{"compound": "rhombohedral Rb2InBiI6", "space_group": "R-3", "system": "fixed Cs2InBiI6 cell", "method": "PBEsol", "remark": "doubtful", "average electronic part of the relative permittivity": 6.853, "isotropically averaged refractive index n(λ → ∞)": 2.618}
{"compound": "In2S2Se", "space_group": "I41md", "method": "r2SCAN+D3(BJ)", "average electronic part of the relative permittivity": 4.774, "isotropically averaged refractive index n(λ → ∞)": 2.185, "ne − no": -0.056}
{"compound": "orthorhombic InScAl3Sb5", "space_group": "Imm2", "method": "PBEsol", "remark": "doubtful", "average electronic part of the relative permittivity": 12.90, "isotropically averaged refractive index n(λ → ∞)": 3.592}
{"compound": "orthorhombic Bi4Se3O4", "space_group": "Amm2", "method": "HLE16", "average electronic part of the relative permittivity": 9.676, "isotropically averaged refractive index n(λ → ∞)": 3.111}